Simulation summary

Q: What does r²SCAN give for a Zn atom (neighbours O at 1.91, 1.94 and 2.08 Å; nearest metal Zn at 3.00 Å; 1.86 Å from the defect) at an O vacancy (charge +1; the missing O was bonded to 1 In, 1 Ga and 2 Zn; nearest metals Zn at 1.8 Å, Zn at 1.9 Å, Ga at 2.3 Å, In at 2.5 Å and Zn at 2.8 Å) in amorphous oxide with a metal composition of In:Ga:Zn = 1:3:6 (remark: not checked against measurements; a learned potential made the glass; the isotropic part lacks core polarization; this form is never the stable one in HSE06)?
A: The a_iso(⁶⁷Zn) is 243 MHz, the smallest-magnitude principal value of the ⁶⁷Zn hyperfine tensor is 233 MHz, the intermediate-magnitude ⁶⁷Zn A-tensor principal component is 236 MHz and the largest-magnitude principal value of the ⁶⁷Zn hyperfine tensor is 261 MHz.